DFT results

PBE+rVV10L run on TaWS4 [Pmma], isolated sheet, 1 layer (remark: doubtful: it includes the strain energy of another functional's geometry) finished: enthalpy of formation = -0.94 eV atom⁻¹